Computed values

At the HSE06 level, LuPt₂Si₂ (I4/mmm) (r2SCAN lattice parameters and atomic positions) shows a specific Sharvin conductance, (001) plane of 0.733 ×10¹⁵ S/m², a specific Sharvin conductance, (100) plane of 0.611 ×10¹⁵ S/m², a specific Sharvin conductance, (110) plane of 0.592 ×10¹⁵ S/m², a specific Sharvin conductance, (101) plane of 0.643 ×10¹⁵ S/m² and a specific Sharvin conductance, (111) plane of 0.613 ×10¹⁵ S/m².

According to r²SCAN+rVV10, a single Ru adatom on Ta(110) with 0.25 ML Ir substituted into the top layer (remark: not checked against measurements; the added element's arrangement is assumed) has a minimum activation energy for surface diffusion by hopping of 0.888 eV and an adatom–surface atom exchange barrier, Eex of 0.799 eV.

At the HSE06 level, interstitial Si near the interface of SiO2 on Si3N4 (6.6 Å into the amorphous Si3N4 from interface 2, bonded to 4 N at charge +4, bonded to 1 H + 2 N + 1 Si at charge -2) (remark: one site in one model; the defect moves or rebonds away from this site) shows a net spin moment of the cell at charge +4 of 0.00 μ_B, a shortest bond length of the Si atom, to N, charge state +4 of 1.698 Å and an IAO partial charge on Si (charge state +4) of 1.51 e.

At the HSE06 band edges on the r²SCAN+rVV10 line-up level, a tetragonal P4mm PbTiO₃(001) ferroelectric capacitor with V(001) electrodes under short-circuit boundary conditions (16 cation planes thick, ending in TiO2 below and PbO above, bcc V strained to fit the film, abrupt single-domain model, polarized away from the top interface) (remark: this method missed its lab check; the electrode is strained by up to 7.9%; sensitive to the k-mesh; carriers spilled into the film in r2SCAN+rVV10, so barriers and fields reflect a pinned band edge, not the interface) shows an electron barrier height for polarization directed away from the interface of 0.47 eV, an electron barrier height for polarization directed toward the interface of 0.20 eV, a hole SBH at the interface on the tail side of the polarization vector of 2.44 eV and a Φp (P pointing toward the interface) of 2.71 eV.

According to HSE06 (relaxed in HSE06), oxygen vacancy in amorphous In–Ga–O (In:Ga = 1:5) (per-site values, averaged) (remark: a learned potential made the glass; probably too shallow; leaves out levels buried in the valence band, so may be too shallow) has a filled Kohn-Sham defect level relative to the conduction band minimum, charge 0 of -2.06 eV.

At the B2GP-PLYP-D3(BJ)//ωB97X-D3(BJ) level, cleavage of the TeH–SiH₃ bond in gas-phase TeH(SiH₃) (remark: not checked against measurements) shows a bond dissociation energy at 0 K of 2.62 eV.

At the scalar-relativistic r²SCAN level, an isolated pair of neutral O and Ta atoms (lowest electronic state found, positive if the Ta end is positive) shows a net electric dipole at a pair distance of 0.2 Å of -1.09 D, a net electric dipole at a pair distance of 0.25 Å of -1.59 D, a net electric dipole at a pair distance of 0.3 Å of -2.27 D, a net electric dipole at a pair distance of 0.35 Å of -1.82 D, a net electric dipole at a pair distance of 0.4 Å of -0.70 D and a net electric dipole at a pair distance of 0.45 Å of -0.39 D.

At the r²SCAN+rVV10//rev-vdW-DF2 level, the conversion of adsorbed CH₃C and adsorbed oxygen into adsorbed CH₂C and adsorbed OH on Co(0001) (remark: not checked against measurements) shows an energy of reaction with all species adsorbed separately of 0.16 eV.

According to transition-state theory on optB88-vdW//r²SCAN+rVV10, tris(tert-butoxy)(hydroxy)silane adsorbed on SiOCH, modeled as methylated amorphous SiO₂ with 2.8 Si-CH₃ and 1.4 OH per nm² (lateral cell area 1.45 nm², under 10 Pa of gas) (remark: not checked against measurements; one patch of a glass that a learned potential made; the slab may have a lower form) has a log10(equilibrium coverage) of the molecularly adsorbed species at 250 °C, as a fraction of sites and with reactions neglected of -3.6.

According to ωB97M(2)//PBE0-D3(BJ), the gas-phase reaction AsMe2(tBu) → AsMe2 + tBu has a DH_298 (bond dissociation enthalpy) of 252.6 kJ mol⁻¹.

At the r²SCAN level, a substitutional Al atom in diamond (carbon) (spin-polarized, total moment 1 μB at charge state 0 and 0 μB at charge state -1) shows a configuration-coordinate difference ΔQ between the q = 0 and q = -1 equilibrium geometries of 0.23 amu^½ Å and a peak atomic displacement for the 0/-1 charge-state pair of 0.02 Å.

At the r²SCAN level, a Zn atom (bonded to 4 O; 3.77 Å from the defect) at an O vacancy (charge 0; the missing O was bonded to 3 In and 1 Ga; nearest metals Ga at 1.6 Å, In at 1.9 Å, In at 2.4 Å, In at 2.4 Å and Ga at 3.5 Å) in amorphous In-Ga-Zn oxide (In:Ga:Zn = 2:1:2) (remark: not checked against measurements; a learned potential made the glass; with the core hole its sign may differ) shows an initial-state ΔBE(Zn 1s) vs. the Zn mean in the defect-free film of -0.05 eV and an initial-state chemical shift of the Zn 1s XPS binding energy from the same atom's defect-free value of -0.01 eV.

At the r²SCAN ΔSCF level, a Ti atom (bonded to 5 N at 1.97 to 2.13 Å; in the electrode's outer plane) in a stack of amorphous HfO2 between TiN(001) electrodes (remark: atoms' shifts narrowly missed their lab check; one small model of the interface; the stack has a lower, rebuilt form) shows a Fermi-level-referenced Ti 2p3/2 binding energy (calibrated with one measured line) of 454.98 eV and a Ti 2p core-level shift (CLS) with respect to the mean line inside the electrode of -0.20 eV.

According to r²SCAN, the bcc Mo(110) / C11b MoSi2(110) junction (written bottom/top, 10:4 surface unit cells matched, mismatch strain up to 0.7%, each crystal twisted by 4° from the previous one (close-packed rows)) (remark: an idealized interface) has a net sheet charge density of the lower Mo (Bader partitioning) of 1.7 e/nm² and a net charge per unit area of the upper MoSi₂ from Bader analysis of -1.7 e/nm².

At the r²SCAN with semicore states level, an O atom (bonded to 3 In and 1 Zn at 2.02 to 2.40 Å) in amorphous In-Ga-Zn oxide (In:Ga:Zn = 5:1:3) (defect-free, quenched sample 1) (remark: such values missed their lab check; a learned potential made the glass) shows a nuclear quadrupole coupling constant C_Q of ¹⁷O of 3.24 MHz.

At the rev-vdW-DF2 level, an ordered monolayer of the phosphonic acid C11H23O3P (R-PO(OH)2 → RPO3H* + H*, R = undec-10-enyl, H* on a surface anion) on pristine Cu₂O(111) (1-molecule cell, 3.23 molecules/nm²) (remark: not checked against measurements; a non-stoichiometric surface may be more stable; includes a rearrangement of the surface) shows an energy change per molecule on reaction of the gas with the uncoated surface (negative if energy is released) of -2.95 eV and a reaction energy per unit area relative to the uncoated surface and gas-phase molecules (negative = favorable) of -9.5 eV/nm².